{"compound": "CaYAgGe", "space_group": "F-43m", "method": "r2SCAN", "calcium 3d density of states at the Fermi energy per eV per calcium atom": 0.32, "yttrium 4d density of states at the Fermi energy per eV per yttrium atom": 0.65, "silver 4d density of states at the Fermi energy per eV per silver atom": 0.020, "germanium 4s density of states at the Fermi energy per eV per germanium atom": 0.027, "germanium 4p density of states at the Fermi energy per eV per germanium atom": 0.11}
{"compound": "Ti5Mn4", "space_group": "P-3m1", "method": "r2SCAN", "total magnetic moment per atom [μ_B/atom]": 0.37}
{"compound": "Rb8AuI4Cl3", "space_group": "R-3m", "method": "r²SCAN+rVV10", "bandgap calculated with spin–orbit coupling (SOC) [eV]": 3.90}
{"compound": "C16H14N2O", "space_group": "P-1", "method": "HSE06", "calculated E_g^dir [eV]": 3.94, "bandgap calculated with spin–orbit coupling (SOC) [eV]": 3.94}
{"compound": "Mg4Ag3Au", "space_group": "R-3m", "method": "r2SCAN", "bandgap calculated with spin–orbit coupling (SOC) [eV]": 0.00}
{"compound": "TlH2PO4", "space_group": "P-1", "method": "r2SCAN", "Tl 6s orbital occupancy per atom": 1.9, "centre of gravity of the occupied Tl 6s states with respect to the top of the valence band [eV]": -2.18, "Tl 6p orbital occupancy per atom": 0.4, "centre of gravity of the occupied Tl 6p states with respect to the top of the valence band [eV]": -2.86, "H 1s orbital occupancy per atom": 0.4, "centre of gravity of the occupied H 1s states with respect to the top of the valence band [eV]": -7.87}
{"compound": "Sr3Pd3In8", "space_group": "Immm", "method": "r2SCAN", "width of the hyperbolic frequency range [eV]": 0.00, "mean ε2 over 800–2500 nm (interband only, no Drude term)": 33}
{"compound": "Ta4Nb4W", "space_group": "I4/mmm", "method": "r2SCAN", "ħω_p (intraband, unscreened) [eV]": 6.64, "lowest unscreened intraband plasma energy over electric-field directions [eV]": 5.85, "position of the lowest plasmon resonance [eV]": 13.88, "plasmonic FOM (−Re ε/Im ε) at 633 nm": 0.11, "solar absorptance of an opaque sample [%]": 33, "luminous transmittance of a 10 nm thick film [%]": 27}
{"compound": "Ti2Pd2Cu3", "space_group": "C2/m", "method": "r2SCAN", "remark": "metallic, and in good metals electrons carry most of the heat", "B/G": 3.22, "P-wave velocity V_P [km/s]": 5.25, "v_t [km/s]": 2.46, "average sound velocity [km/s]": 2.77, "Debye temperature θ_D [K]": 344, "κ_min [W/(m·K)]": 0.98}
{"compound": "Sn5(PO4)6", "space_group": "R-3", "method": "HSE06", "calculated E_g [eV]": 5.31}
{"compound": "CeAu3Al7", "space_group": "R-3c", "method": "r2SCAN", "ħω_p (intraband, unscreened) [eV]": 3.05, "lowest unscreened intraband plasma energy over electric-field directions [eV]": 1.78, "position of the lowest plasmon resonance [eV]": 15.01, "solar absorptance of an opaque sample [%]": 43, "luminous transmittance of a 10 nm thick film [%]": 16, "width of the hyperbolic frequency range [eV]": 0.00}
{"compound": "Sc3IrPd2", "space_group": "Cmmm", "method": "r2SCAN", "intraband plasma frequency [eV]": 5.25, "root-mean-square Fermi velocity [×10⁵ m/s]": 5.77, "electrical resistivity times electron MFP [×10⁻¹⁶ Ω m²]": 10.7, "minimum unscreened plasma frequency [eV]": 5.15, "largest principal value of ω_p [eV]": 5.34, "ρλ along the most favorable axis [×10⁻¹⁶ Ω m²]": 10.1}
{"compound": "Sr6Co4O13", "space_group": "C2/m", "method": "r²SCAN+U", "minimum cobalt–oxygen bond distance d_min [Å]": 1.85, "minimum strontium–oxygen bond distance d_min [Å]": 2.43}
{"compound": "La3PdSn3", "space_group": "C2/m", "system": "119Sn Mössbauer parameters", "method": "r2SCAN", "average Mössbauer isomer shift (IS) referenced to CaSnO3 or SnO2 [mm/s]": 1.91}
{"compound": "LiAmW2O8", "space_group": "P2/c", "method": "r2SCAN", "total magnetic moment per atom [μ_B/atom]": 0.50}
{"compound": "Y4Ni2InGe4", "space_group": "C2/m", "method": "r2SCAN", "elastic modulus c44 [GPa]": 71.7, "elastic modulus c55 [GPa]": 50.7, "elastic modulus c66 [GPa]": 70.8, "elastic modulus c15 [GPa]": -13.4, "elastic modulus c25 [GPa]": 7.4, "elastic modulus c35 [GPa]": 2.7}
{"compound": "FrAgS", "space_group": "Cmcm", "method": "r²SCAN+rVV10", "effective electron mass in the c direction [mₑ]": 0.29, "electron effective mass along the b axis [mₑ]": 0.29, "electron effective mass along the a axis [mₑ]": 0.99}
{"compound": "La2Au7Zn12", "space_group": "P-3", "method": "r2SCAN", "intraband plasma frequency [eV]": 4.17, "root-mean-square Fermi velocity [×10⁵ m/s]": 5.52, "electrical resistivity times electron MFP [×10⁻¹⁶ Ω m²]": 16.6, "minimum unscreened plasma frequency [eV]": 3.38, "largest principal value of ω_p [eV]": 5.41, "ρλ along the most favorable axis [×10⁻¹⁶ Ω m²]": 9.82}
{"compound": "Y2Ni3ZnSn4", "space_group": "P-4m2", "system": "119Sn Mössbauer parameters", "method": "r2SCAN", "average Mössbauer isomer shift (IS) referenced to CaSnO3 or SnO2 [mm/s]": 1.61}
{"compound": "NaAgIrF6", "space_group": "P-31c", "method": "HSE06", "largest unsigned sphere-projected magnetic moment among iridium sites [μ_B]": 0.54}
{"compound": "MoCoP", "space_group": "P-62m", "method": "r2SCAN", "imaginary dielectric function ε_2 (interband only) at 0.5 eV": 53, "imaginary dielectric function ε_2 (interband only) at 0.75 eV": 34, "imaginary dielectric function ε_2 (interband only) at 1 eV": 47, "imaginary dielectric function ε_2 (interband only) at 1.25 eV": 41, "imaginary dielectric function ε_2 (interband only) at 1.5 eV": 34, "imaginary dielectric function ε_2 (interband only) at 2 eV": 24}
{"compound": "KSi2O3N", "space_group": "P6322", "method": "r2SCAN", "V_zz at the O nucleus [×10²¹ V/m²]": 8.73, "O quadrupolar asymmetry parameter η_Q": 0.36, "magnitude of C_Q(O) [MHz]": 5.40, "highest-frequency O NQR line [MHz]": 1.58, "V_zz at the N nucleus [×10²¹ V/m²]": 3.45, "N quadrupolar asymmetry parameter η_Q": 0.00}
{"compound": "HfRhPt4", "space_group": "C2/m", "method": "r2SCAN", "mean Bader basin volume V_Bader of Hf [Å³]": 11.3, "mean Bader basin volume V_Bader of Rh [Å³]": 14.7, "mean Bader basin volume V_Bader of Pt [Å³]": 17.0}
{"compound": "La2CF", "space_group": "R-3m", "method": "r2SCAN", "formation energy from the elements [eV/atom]": -1.67}